First-principles data

LAK ΔSCF on r²SCAN geometries run on amorphous phase of InGaZnO4 (270 K/ps quench), In atom (with a share of the trapped electrons; neighbours O at 2.10, 2.17, 2.20 and 2.34 Å; nearest metal In at 2.80 Å; 3.9 Å from the defect) at interstitial H (charge -1; as a hydroxyl; nearest metals Zn at 2.5 Å, In at 2.7 Å, Ga at 2.9 Å, In at 3.0 Å and In at 3.0 Å) (remark: not checked against measurements; a learned potential made the glass; it may ionize in a larger cell; metals trap two of the electrons, and in HSE06 such forms are almost never as stable as charge +1; without the cell's charged background, about 0.2 eV higher per unit of positive charge) finished: core-level In 3d binding-energy shift (relative to its element's mean in the defect-free film) = -0.57 eV
r²SCAN ΔSCF run on non-crystalline In2O3, In atom (with a share of the trapped electrons; neighbours O at 2.10, 2.16 and 2.19 Å; nearest metal In at 2.85 Å; 3.41 Å from the defect) at interstitial H (charge -1; as a hydroxyl; nearest metals In at 2.7 Å, In at 2.8 Å, In at 2.9 Å, In at 3.0 Å and In at 3.1 Å) (remark: not checked against measurements; a learned potential made the glass; it may ionize in a larger cell; metals trap two of the electrons, and in HSE06 such forms are almost never as stable as charge +1; without the cell's charged background, about 0.2 eV higher per unit of positive charge) finished: core-level In 3d binding-energy shift (relative to its element's mean in the defect-free film) = -0.18 eV